ordered Hf0.5Zr0.5O2 in Cmmm, no. 65, substitutional lanthanum on the zirconium site (La_Zr), 1 in 4; mBJ; calculated energy gap between occupied and unoccupied states 0.000 eV